crystal, case, theory, remark, energy of the transition state relative to the neutral passivated site alone and a hole at the valence edge of Si0.75Ge0.25 [eV], energy of the final state relative to the neutral passivated site alone and a hole at the valence edge of Si0.75Ge0.25 [eV]
SiO2/Si0.75Ge0.25(110) strained to Si, "Si dangling bond (backed by three Si, a centre of the Pb family) near the interface, 0.7 Å into the Si0.75Ge0.25 from interface 2, total charge +1, reaction: Si-H → bare Si + H in a nearby bond", HISS, one path at one site in one model; may include a change elsewhere in the stack; the same calculation in HSE06 missed its lab check, 2.63, 1.79